DFT results

Ru (P6<sub>3</sub>/mmc), cleavage along a (0001) plane doped with Co at Ru sites, Γ_Co = 3.95 nm⁻² (1 per 4 primitive 2D cells), cell charge q = 0, cleaved between atomic planes spaced by 2.13 Å by PBEsol on rescaled r2SCAN geometries (remark: the same calculation in r2SCAN missed its lab check; may be of another magnetic state) => change in relaxed work of separation per Co atom (bulk-to-surface segregation energy, negative if embrittling) -0.22 eV, relative change in relaxed W<sub>sep</sub> vs. the pure crystal -2.3 %